Crystal	Symmetry	System	Functional	Remark	Isotropic component of the ⁹¹Zr hyperfine tensor [MHz]
ordered Hf0.5Zr0.5O2	Pc	complex formed by a tungsten-on-hafnium substitution and a nitrogen-on-oxygen substitution, polar orthorhombic phase, Hf and Zr in alternate (001) planes, charge 0, spin 1/2, on the O site with 2 Hf and 1 Zr at a mean 2.11 Å, about C1 symmetry, nucleus: Zr with 7 O at 2.04 to 2.28 Å, 3.4 Å from the atom with the most spin	r2SCAN on HSE06 geometries	hardly checked against measurements for such a metal; the isotropic part is numerically unsure by about 3 MHz; the isotropic part lacks core polarization; in a test radical the isotropic part was over 25% off the all-electron value	-15.2